DFT results

PET-OMat-S (machine-learned potential) run on HgZn3Se4 (P-43m) (remark: without LO-TO splitting) finished: highest zone-center phonon frequency = 194 cm⁻¹
r²SCAN+D3(BJ) run on InGaBP3 (P3m1), -1% uniaxial strain along [0001] finished: volume = 18.9 Å³ per atom
DFT-r2SCAN run on GaGeIO6 (P312) (remark: without LO-TO splitting) finished: highest zone-center phonon frequency = 660 cm⁻¹
DFT-r2SCAN run on GaB5P6 (P31m) finished: volume = 12.9 Å³ per atom